DFT (LDA) run on lithium aluminum diselenide (LiAlSe2) (No. 122) finished: volume = 22.2 Å³ per atom
DFT-HSE06 run on Li4RaSb2 (No. 166) finished: volume = 25.4 Å³ per atom
DFT-PBEsol run on Sn5Ge4Si (No. 44) finished: volume = 28.2 Å³ per atom
DFT-PBEsol run on phenacite-type germanium(IV) nitride, pressure: 10 GPa finished: volume = 11.8 Å³ per atom
PET-OMAD-S (machine-learned potential) run on MgP2 (No. 98) finished: volume = 21.2 Å³ per atom
PET-OMAD-S (machine-learned potential) run on CrB-type YSi (Cmcm) finished: volume = 21.0 Å³ per atom
PET-OMat-S (machine-learned potential) run on Cd4HgS4Te (Imm2), +2% biaxial strain in the (001) plane finished: volume = 28.5 Å³ per atom
DFT-r2SCAN run on CrCdGaF6 (No. 149) finished: volume = 15.8 Å³ per atom